{"compound": "Pb2ZrTiO6", "space_group": "#160", "system": "substitutional Si on the Zr site", "method": "HSE06", "remark": "this charge state isn't settled", "distance between Si and its nearest neighbor O in the +2 charge state [Å]": 1.63, "off-center displacement of Si (charge state +2) [Å]": 0.70, "distance between Si and its nearest neighbor O in the 0 charge state [Å]": 1.64, "off-center displacement of Si (charge state 0) [Å]": 0.57, "distance between Si and its nearest neighbor O in the -2 charge state [Å]": 1.66, "off-center displacement of Si (charge state -2) [Å]": 0.77}
{"compound": "alpha-Al2O3", "space_group": "R-3c", "system": "Si on Al's site", "method": "DD-RSH-CAM", "distance between Si and its nearest neighbor O in the +1 charge state [Å]": 1.76, "off-center displacement of Si (charge state +1) [Å]": 0.06, "distance between Si and its nearest neighbor O in the -1 charge state [Å]": 1.97, "off-center displacement of Si (charge state -1) [Å]": 0.28}